Simulation summary

* wurtzite Al0.67Sc0.33N with Ca on 8.33% of the cation sites and Hf on 8.33% of the cation sites, stress-free, one quasi-random Al24Sc16Hf4Ca4N48 cell: r²SCAN+rVV10 (remark: this method missed its lab check; functionals disagree widely) electromechanical coupling kt² 33.1 %
* w-GaN with Zn at 18.8% of the metal sites and charge-balancing vacancies at 6.25% of the N sites, unstressed, disorder represented by a single Ga39Zn9N45 quasirandom cell: LDA (remark: not checked against measurements; the gap is narrow, which makes responses unsure) electromechanical coupling kt² 2.2 %
* wurtzite Al0.75Sc0.25N with Zn on 8.33% of the cation sites and O on 8.33% of the anion sites, unstressed, disorder represented by a single Al32Sc12Zn4N44O4 quasirandom cell: HSE06 (remark: the same calculation in r2SCAN+rVV10 missed its lab check) electromechanical coupling kt² 17.8 %
* wurtzite AlN with Lu on 33.3% of the cation sites, (0001) film at +3% biaxial strain, one quasi-random Al32Lu16N48 cell: r2SCAN (remark: the same calculation in r2SCAN+rVV10 missed its lab check) electromechanical coupling kt² 25.9 %
* w-GaN:Gd with Gd at 4.17% of cation sites, unstressed, disorder represented by a single Ga46Gd2N48 quasirandom cell: LDA (remark: not checked against measurements) electromechanical coupling kt² 2.2 %
* wz-AlN:Zn,Si with 8.33% Zn and 8.33% Si as percentages of all cation sites, (0001) film, equibiaxial strain 0%, one SQS realization, cell contents Al40Zn4Si4N48: r2SCAN (remark: the same calculation in r2SCAN+rVV10 missed its lab check) electromechanical coupling kt² 5.3 %
* wurtzite Ga0.75Sc0.25N with Lu on 12.5% of the cation sites, stress-free, one quasi-random Ga30Sc12Lu6N48 cell: HSE06 (remark: not checked against measurements) electromechanical coupling kt² 15.2 %
* wurtzite GaN with Mg on 25% of the cation sites and Mo on 8.33% of the cation sites, stress-free, one quasi-random Ga32Mg12Mo4N48 cell: r²SCAN+rVV10 (remark: not checked against measurements; the gap is narrow, which makes responses unsure) electromechanical coupling kt² 3.4 %
* w-GaN:Y with Y at 4.17% of cation sites, unstressed, disorder represented by a single Ga46Y2N48 quasirandom cell: PBEsol (remark: not checked against measurements) electromechanical coupling kt² 2.1 %
* w-GaN:Y with Y at 8.33% of cation sites, unstressed, disorder represented by a single Ga44Y4N48 quasirandom cell: LDA (remark: not checked against measurements) electromechanical coupling kt² 3.8 %
* w-AlN:B with B at 16.7% of cation sites, (0001) film, equibiaxial strain -3%, one SQS realization, cell contents Al40B8N48: LDA (remark: the same calculation in r2SCAN+rVV10 missed its lab check; linear only in small strains; functionals disagree widely) electromechanical coupling kt² 0.1 %
* wurtzite AlN with In on 33.3% of the cation sites, (0001) film at +3% biaxial strain, one quasi-random Al32In16N48 cell: PBEsol (remark: the same calculation in r2SCAN+rVV10 missed its lab check) electromechanical coupling kt² 11.7 %